{"compound": "scheelite-type LuVO4", "space_group": "I41/a", "method": "G₀W₀@r²SCAN", "lowest direct r2SCAN+G0W0 bandgap [eV]": 4.53, "difference between the direct and fundamental band gaps (G0W0 from r2SCAN) [eV]": 0.00, "experiment": "LuVO4 (I41/amd): band gap 3.8 eV (single crystal)"}